Calculated properties

crystal; symmetry; functional; result
Y₂ZnSn; P2₁/m, no. 11; DFT (r2SCAN); "states at the Fermi level per eV per atom of its element (Y 4d) 1.04; states at the Fermi level per eV per atom of its element (Zn 3d) 0.012; states at the Fermi level per eV per atom of its element (Sn 5s) 0.011; states at the Fermi level per eV per atom of its element (Sn 5p) 0.17"
PdAu₃Ga₃; C2/m, no. 12; DFT (r2SCAN); "states at the Fermi level per eV per atom of its element (Pd 4d) 0.15; states at the Fermi level per eV per atom of its element (Au 5d) 0.070; states at the Fermi level per eV per atom of its element (Ga 4s) 0.069; states at the Fermi level per eV per atom of its element (Ga 4p) 0.30"
Sc₂RuAl₃; R3̄m, no. 166; DFT (r2SCAN); "states at the Fermi level per eV per atom of its element (Sc 3d) 0.86; states at the Fermi level per eV per atom of its element (Ru 4d) 0.92; states at the Fermi level per eV per atom of its element (Al 3p) 0.28"
Ba₂Sr₆Cu₃Co₅O₂₄; P2, no. 3; r2SCAN+U; "states at the Fermi level per eV per atom of its element (Ba 5d) 0.021; states at the Fermi level per eV per atom of its element (Sr 4d) 0.021; states at the Fermi level per eV per atom of its element (Cu 3d) 0.46; states at the Fermi level per eV per atom of its element (Co 3d) 0.20; states at the Fermi level per eV per atom of its element (O 2p) 0.54"
Mg₃TiZn₈; P3m1, no. 156; DFT (r2SCAN); "states at the Fermi level per eV per atom of its element (Ti 3d) 1.72; states at the Fermi level per eV per atom of its element (Zn 3d) 0.008"
Cu₃Al; P4/mmm, no. 123; DFT (r2SCAN); "states at the Fermi level per eV per atom of its element (Cu 3d) 0.093; states at the Fermi level per eV per atom of its element (Al 3p) 0.49"
CdBi2; I4/mmm; r2SCAN+rVV10; "states at the Fermi level per eV per atom of its element (Cd 4d) 0.005; states at the Fermi level per eV per atom of its element (Bi 6s) 0.026; states at the Fermi level per eV per atom of its element (Bi 6p) 0.48"
Sc₆Ni₂Rh; Immm, no. 71; DFT (r2SCAN); "states at the Fermi level per eV per atom of its element (Sc 3d) 0.88; states at the Fermi level per eV per atom of its element (Ni 3d) 0.33; states at the Fermi level per eV per atom of its element (Rh 4d) 0.17"
Gd₂In; P6₃/mmc, no. 194; DFT (r2SCAN); "states at the Fermi level per eV per atom of its element (Gd 5d) 0.93; states at the Fermi level per eV per atom of its element (Gd 4f) 0.030; states at the Fermi level per eV per atom of its element (In 5s) 0.017; states at the Fermi level per eV per atom of its element (In 5p) 0.51"
Y₅Ni₂Pd; I4/mcm, no. 140; DFT (r2SCAN); "states at the Fermi level per eV per atom of its element (Y 4d) 1.07; states at the Fermi level per eV per atom of its element (Ni 3d) 0.28; states at the Fermi level per eV per atom of its element (Pd 4d) 0.18"
La₆RuZn₂; Amm2, no. 38; DFT (r2SCAN); "states at the Fermi level per eV per atom of its element (La 5d) 1.10; states at the Fermi level per eV per atom of its element (La 4f) 0.11; states at the Fermi level per eV per atom of its element (Ru 4d) 0.37; states at the Fermi level per eV per atom of its element (Zn 3d) 0.011"
Sr₂CoFeO₆; Cmmm, no. 65; r2SCAN+U; "states at the Fermi level per eV per atom of its element (Sr 4d) 0.004; states at the Fermi level per eV per atom of its element (Co 3d) 0.12; states at the Fermi level per eV per atom of its element (Fe 3d) 0.11; states at the Fermi level per eV per atom of its element (O 2p) 0.21"